DFT results

## trigonal V4CP2N (P-3m1)
HSE06 results
calculated bandgap energy: 0.00 eV

## tetragonal SrCu2O2 (I4_1/amd), +1.6% axial strain in the [110] direction
LDA results
E(ε) − E(0): 0.696 meV/atom
uniaxial stress (+ tensile, − compressive): 1.030 GPa